- Al3Sc (Pm-3m), free-standing 0.72 nm thick (110) film, 5 atomic layers thick, Al-terminated top and bottom, top side covered with 4.2 ordered N adatoms per nm², current in the [1-10] direction at 300 K: r2SCAN (remark: not checked against measurements) ballistic conductance divided by width (G_b/W) 3.92 G₀/nm, ballistic conductance per unit cross-sectional area 0.420 ×10¹⁵ S/m², ballistic conductance per unit area normalised by its bulk value 0.736, electrical conductivity normalized to the bulk value for the same constant relaxation time 0.357, ballistic conductance normalized to the clean-film value in the same crystallographic direction 0.644
- WSi2 (I4/mmm), free-standing 1.78 nm thick (101) film, slab of 18 atomic planes cleaved to leave Si 0.99 Å above the underlying W plane on each face, conduction along [1-1-1] at 300 K: RPBE on rescaled r²SCAN geometries (remark: not checked against measurements) ballistic conductance divided by width (G_b/W) 7.79 G₀/nm, ballistic conductance per unit cross-sectional area 0.335 ×10¹⁵ S/m², ballistic conductance per unit area normalised by its bulk value 2.10, electrical conductivity normalized to the bulk value for the same constant relaxation time 0.909
- PtAl (P213), free-standing 2.19 nm thick (100) film, 18 atomic layers, both faces Al/Pt-terminated and cut 0.92 Å above the next Al/Pt layer, 300 K, current along the more conductive in-plane <100> axis: PBEsol + non-self-consistent spin-orbit coupling on rescaled r²SCAN geometries (remark: not checked against measurements) ballistic conductance divided by width (G_b/W) 5.19 G₀/nm, ballistic conductance per unit cross-sectional area 0.183 ×10¹⁵ S/m², ballistic conductance per unit area normalised by its bulk value 0.928, electrical conductivity normalized to the bulk value for the same constant relaxation time 0.891
- TaN (P-6m2), free-standing 0.72 nm thick (0001) film, 5 atomic layers thick, Ta-terminated top and bottom, top side covered with 6.7 ordered O adatoms per nm², current in the [11-20] direction at 300 K: r2SCAN (remark: not checked against measurements; a slightly lower magnetic state may exist) ballistic-limit G/W (chemical potential shift Δμ = -0.2 eV) 8.53 G₀/nm, ballistic-limit G/W (chemical potential shift Δμ = -0.1 eV) 8.54 G₀/nm, ballistic-limit G/W (chemical potential shift Δμ = +0.1 eV) 6.61 G₀/nm, ballistic-limit G/W (chemical potential shift Δμ = +0.2 eV) 5.57 G₀/nm
- Os (P63/mmc), free-standing 1.9 nm thick (10-10) film, 16-atomic-layer slab, Os termination on both sides, each cut 0.79 Å above the adjacent layer, 300 K, current ∥ [0001]: r2SCAN (remark: not checked against measurements; magnetic here, unlike the bulk, perhaps spuriously; functionals differ widely on its moments) ballistic-limit G/W (chemical potential shift Δμ = -0.2 eV) 26.4 G₀/nm, ballistic-limit G/W (chemical potential shift Δμ = -0.1 eV) 25.2 G₀/nm, ballistic-limit G/W (chemical potential shift Δμ = +0.1 eV) 23.6 G₀/nm, ballistic-limit G/W (chemical potential shift Δμ = +0.2 eV) 22.8 G₀/nm
- IrSi (Pnma), free-standing 1.11 nm thick (100) film, slab of 12 atomic planes cleaved to leave Si 1.00 Å above the underlying Ir plane on each face, conduction along [001] at 300 K: PBEsol + non-self-consistent spin-orbit coupling on rescaled r²SCAN geometries (remark: not checked against measurements) ballistic-limit G/W (chemical potential shift Δμ = -0.2 eV) 6.19 G₀/nm, ballistic-limit G/W (chemical potential shift Δμ = -0.1 eV) 7.02 G₀/nm, ballistic-limit G/W (chemical potential shift Δμ = +0.1 eV) 7.91 G₀/nm, ballistic-limit G/W (chemical potential shift Δμ = +0.2 eV) 7.52 G₀/nm
- W (Im-3m), free-standing 2.92 nm thick (110) film, 13-layer slab at 300 K, current in the [001] direction: PBEsol + non-self-consistent spin-orbit coupling on rescaled r²SCAN geometries (remark: not checked against measurements) ballistic-limit G/W (chemical potential shift Δμ = -0.2 eV) 34.7 G₀/nm, ballistic-limit G/W (chemical potential shift Δμ = -0.1 eV) 34.9 G₀/nm, ballistic-limit G/W (chemical potential shift Δμ = +0.1 eV) 38.1 G₀/nm, ballistic-limit G/W (chemical potential shift Δμ = +0.2 eV) 40.6 G₀/nm
- NiSi (Pnma), free-standing 1.11 nm thick (001) film, 16 atomic layers, both faces Si-terminated and cut 0.59 Å above the next Ni layer, 300 K, current along [010]: RPBE on rescaled r²SCAN geometries (remark: not checked against measurements) ballistic conductance divided by width (G_b/W) 7.65 G₀/nm, ballistic conductance per unit cross-sectional area 0.524 ×10¹⁵ S/m², ballistic conductance per unit area normalised by its bulk value 0.930, electrical conductivity normalized to the bulk value for the same constant relaxation time 0.687
- Ru (P63/mmc), free-standing 0.64 nm thick (0001) film, thickness: 3 atomic layers, top-side adsorbate: ordered Cl at 7.9 atoms/nm², temperature: 300 K, transport direction: [11-20]: RPBE on rescaled r²SCAN geometries (remark: not checked against measurements; the adsorbed atoms are so close that they probably repel and overlap) ballistic conductance divided by width (G_b/W) 11.7 G₀/nm, ballistic conductance per unit cross-sectional area 1.41 ×10¹⁵ S/m², ballistic conductance per unit area normalised by its bulk value 0.979, electrical conductivity normalized to the bulk value for the same constant relaxation time 0.809, ballistic conductance normalized to the clean-film value in the same crystallographic direction 0.874
- Ag (Fm-3m), free-standing 0.62 nm thick (100) film, 3-layer slab at 300 K, current in the [011] direction: PBEsol + non-self-consistent spin-orbit coupling on rescaled r²SCAN geometries (remark: not checked against measurements) ballistic-limit G/W (chemical potential shift Δμ = -0.2 eV) 7.01 G₀/nm, ballistic-limit G/W (chemical potential shift Δμ = -0.1 eV) 7.23 G₀/nm, ballistic-limit G/W (chemical potential shift Δμ = +0.1 eV) 7.83 G₀/nm, ballistic-limit G/W (chemical potential shift Δμ = +0.2 eV) 7.98 G₀/nm
- NiAl (Pm-3m), free-standing 1.29 nm thick (100) film, 9 atomic layers thick, Al-terminated top and bottom, top side covered with 6.1 ordered H adatoms per nm², current in the [010] direction at 300 K: PBEsol on rescaled r²SCAN geometries (remark: not checked against measurements) ballistic conductance divided by width (G_b/W) 14.1 G₀/nm, ballistic conductance per unit cross-sectional area 0.846 ×10¹⁵ S/m², ballistic conductance per unit area normalised by its bulk value 0.850, electrical conductivity normalized to the bulk value for the same constant relaxation time 0.749, ballistic conductance normalized to the clean-film value in the same crystallographic direction 0.884
- Mo (Im-3m), free-standing 1.12 nm thick (110) film, 5-layer slab at 300 K, current in the [001] direction: PBEsol on rescaled r²SCAN geometries (remark: not checked against measurements) ballistic conductance divided by width (G_b/W) 20.5 G₀/nm, ballistic conductance per unit cross-sectional area 1.43 ×10¹⁵ S/m², ballistic conductance per unit area normalised by its bulk value 1.09, electrical conductivity normalized to the bulk value for the same constant relaxation time 0.935
- Ir (Fm-3m), free-standing 2.32 nm thick (110) film, 17-layer slab at 300 K, current in the [001] direction: r2SCAN (remark: not checked against measurements) ballistic-limit G/W (chemical potential shift Δμ = -0.2 eV) 34.5 G₀/nm, ballistic-limit G/W (chemical potential shift Δμ = -0.1 eV) 36.5 G₀/nm, ballistic-limit G/W (chemical potential shift Δμ = +0.1 eV) 38.6 G₀/nm, ballistic-limit G/W (chemical potential shift Δμ = +0.2 eV) 40.8 G₀/nm
- WC (P-6m2), free-standing 0.73 nm thick (11-20) film, 5-layer slab at 300 K, current in the [1-100] direction: r2SCAN (remark: not checked against measurements; magnetic here, unlike the bulk, perhaps spuriously; functionals differ widely on its moments) ballistic-limit G/W (chemical potential shift Δμ = -0.2 eV) 3.28 G₀/nm, ballistic-limit G/W (chemical potential shift Δμ = -0.1 eV) 3.05 G₀/nm, ballistic-limit G/W (chemical potential shift Δμ = +0.1 eV) 2.86 G₀/nm, ballistic-limit G/W (chemical potential shift Δμ = +0.2 eV) 3.48 G₀/nm
- NbAs (I41md), free-standing 0.45 nm thick (112) film, 4-atomic-layer slab, asymmetrically terminated, topmost layer Nb, 300 K, J ∥ [1-10]: RPBE on rescaled r²SCAN geometries (remark: not checked against measurements) ballistic-limit G/W (chemical potential shift Δμ = -0.2 eV) 2.75 G₀/nm, ballistic-limit G/W (chemical potential shift Δμ = -0.1 eV) 1.21 G₀/nm, ballistic-limit G/W (chemical potential shift Δμ = +0.1 eV) 0.757 G₀/nm, ballistic-limit G/W (chemical potential shift Δμ = +0.2 eV) 1.66 G₀/nm
- CoSi2 (Fm-3m), free-standing 1.23 nm thick (111) film, 12 atomic layers, both faces Si-terminated and cut 0.77 Å above the next Co layer, with 8.2 O atoms/nm² adsorbed in an ordered layer on the top face, 300 K, current along [1-21]: r2SCAN (remark: not checked against measurements) ballistic conductance divided by width (G_b/W) 11.3 G₀/nm, ballistic conductance per unit cross-sectional area 0.713 ×10¹⁵ S/m², ballistic conductance per unit area normalised by its bulk value 0.878, electrical conductivity normalized to the bulk value for the same constant relaxation time 0.605, ballistic conductance normalized to the clean-film value in the same crystallographic direction 0.838